DFT results

Within PBEsol, CsPo (space group P63/mmc) is found to have an E_form of -0.74 eV atom⁻¹.
Cu_i^0 in PbCdBr2I2 (space group C2/m) (36-atom supercell, elemental reference states) was studied in rVV10, where its energy of formation equals 1.77 eV.
Ba2HgP2 (space group Cmc21) was studied in WC (remark: doubtful: it includes the strain energy of another functional's geometry), where its E_form equals -0.87 eV atom⁻¹.
Within PET-OMat-S (machine-learned potential), Tl2MnGeCl6 (space group R-3) (remark: not the ground state) is found to have a mean atomic volume of 27.3 Å^3/atom.
The (100) surface of Ca2AlF8 (space group C2/m) (13.1 Å film) was studied in PBEsol, where its density of states N(E) averaged over approximately E_F ± 0.2 eV equals 1.016 states/eV per atom.
Within PBEsol, Ga_Co (next to 4 Co, 6 Fe and 4 Ni) in Fe3Co3Ni (space group P1) (substituted fraction x = 1/12) is found to have a density of states N(E) averaged over approximately E_F ± 0.4 eV of 0.975 states/eV per atom, a spin polarization near the Fermi level of -53.32 %, a net spin magnetic moment per cell of 51.19 Bohr magnetons and a maximum spin magnetic moment on a single atom of 2.619 Bohr magnetons.
HfPd2Cu (space group P4/mmm) was studied in PET-OMat-S (machine-learned potential), where its mean atomic volume equals 16.0 Å^3/atom.
Pt_Ag in SrAgCuSi2 (space group I-4m2) (substituted fraction x = 1/5) was studied in LDA, where its density of states N(E) averaged over approximately E_F ± 0.4 eV equals 0.349 states/eV per atom.
Within rigid-ion Morse (force field), ordered Sn0.75Si0.25O2 (space group Immm) is found to have an isotropic shear modulus μ (Hill approximation) of 114.5 GPa, a Hill-averaged Young's modulus of 294.0 GPa, a highest zone-center phonon frequency of the computed cell of 931.8 1/cm, a SiO2–SnO2 mixing energy (P42/mnm endmembers as reference) of 75.82 meV atom⁻¹, a ν_H of 0.283 and a longitudinal sound speed in the polycrystalline material of 7.688 km/s.
Within r2SCAN, O substituting for Cl (5-fold site) in FrCuCl3 (space group C2/c) (1 in 18) is found to have a net spin magnetic moment per cell of 5 Bohr magnetons and a maximum spin magnetic moment on a single atom of 0.634 Bohr magnetons.
O_i^0 in MgPd14In (space group P4/mmm) (periodic cell with 32 atoms) was studied in PBEsol, where its density of states N(E) averaged over approximately E_F ± 0.4 eV equals 1.189 states/eV per atom.
The (10-10) surface of Mn2Ga2Sn (space group P-3m1) (7.5 Å film) was studied in PBEsol, where its net spin moment equals 1.03 μB per atom.